{"formula": "Ca5NiPd2N2", "sg": "P4/mmm", "xc": "r²SCAN", "shear modulus [GPa]": 37, "elastic modulus [GPa]": 94}
{"formula": "Sc3FeRu4", "sg": "P4/mmm", "xc": "r²SCAN", "shear modulus [GPa]": 71, "elastic modulus [GPa]": 186}
{"formula": "TaTiSr2O6", "sg": "P21/c", "xc": "r2SCAN+U", "shear modulus [GPa]": 70, "elastic modulus [GPa]": 185}
{"formula": "Mn4CoIr", "sg": "P4/mmm", "xc": "r²SCAN", "shear modulus [GPa]": 92, "elastic modulus [GPa]": 225}
{"formula": "TaAg2XeF11", "sg": "Cm", "xc": "r2SCAN+rVV10", "shear modulus [GPa]": 13, "elastic modulus [GPa]": 35}
{"formula": "W2ZrB6", "sg": "R-3m", "xc": "GGA-PBEsol", "shear modulus [GPa]": 235, "elastic modulus [GPa]": 560}
{"formula": "Pd9Co3Ti4", "sg": "P-3m1", "xc": "r²SCAN", "shear modulus [GPa]": 83, "elastic modulus [GPa]": 218}
{"formula": "AlOsVTi", "sg": "F-43m", "xc": "r²SCAN", "shear modulus [GPa]": 92, "elastic modulus [GPa]": 237}
{"formula": "Zn2Na2O3", "sg": "P41212", "xc": "r²SCAN", "shear modulus [GPa]": 35, "elastic modulus [GPa]": 91}
{"formula": "RuCa3LiO6", "sg": "R-3c", "xc": "r²SCAN", "shear modulus [GPa]": 64, "elastic modulus [GPa]": 161}
{"formula": "InAuSe2", "sg": "P42/m", "xc": "r²SCAN", "shear modulus [GPa]": 5, "elastic modulus [GPa]": 14}
{"formula": "MgSe", "sg": "I-43d", "xc": "r²SCAN", "shear modulus [GPa]": 20, "elastic modulus [GPa]": 52}